First-principles data

| formula | system | functional | remark | length of the new Si-Br bond in the product [Å] |
|---|---|---|---|---|
| Si(111) capped by a monolayer of H, one on each topmost Si | etch step (*Si)3SiBr + Br(g) → (*Si)2SiBr2 + *Si• (Br• breaking the Si-Si back bond), 1.15 nm² surface cell | r2SCAN+rVV10 | its electronic state is in doubt | 2.31 |